Calculated properties

Task: estimate the RPBE//rev-vdW-DF2 result for the reaction Mo(PhEt)* + O* → Mo(cyclo[C(CHCH3)CHCHCHCHCH])* + OH* on Mo(111) (PhEt: ethylbenzene).
Answer: activation energy Ea (reference: reactants adsorbed separately) 1.06 eV

Task: estimate the RPBE//rev-vdW-DF2 result for cyclo[C(CHCH)CH(O)CHCHCHCH](ads) + O(ads) → cyclo[C(CHC)CH(O)CHCHCHCH](ads) + OH(ads) on Ru(101̄1).
Answer: activation energy Ea (reference: reactants adsorbed separately) 1.26 eV

Q: What does optB88-vdW//rev-vdW-DF2 give for the reaction Ir(EtCp)(chd)* + O* → Ir(cyclo[C(CHCH3)CHCHCHCH])(chd)* + OH* on Ir(111) (chd: 1,3-cyclohexadiene) (remark: the same calculation in rev-vdW-DF2 missed its lab check)?
A: The activation energy Ea (reference: reactants adsorbed separately) is 1.34 eV.

Task: estimate the optB88-vdW//rev-vdW-DF2 result for NH* + O* → OH* + N* on Rh(211) (remark: the same calculation in rev-vdW-DF2 missed its lab check).
Answer: activation energy Ea (reference: reactants adsorbed separately) 0.59 eV